Computed values

BaZrV₂O₈ [P3̄m1]
functional: r²SCAN+rVV10
E_form: -3.1 eV atom⁻¹

Na2CdSnBr6 [R3]
functional: GW (G0W0@r²SCAN)
calculated minimum vertical band gap: 4.160 eV

LaSc₂In₃N₆ [P3m1]
functional: DFT-r2SCAN
calculated minimum vertical band gap: 1.357 eV

Ba₃SrSi₂S₈ [C2]
functional: HISS
calculated minimum vertical band gap: 4.744 eV